Computed values

compound & symmetry & method & theoretical band gap [eV] \\
\hline
cubic Fr2NaFeF6 & Fm-3m & HSE06 & 5.33 \\
triclinic Ag2Cd3(P2O7)2 & P-1 & r2SCAN & 2.40 \\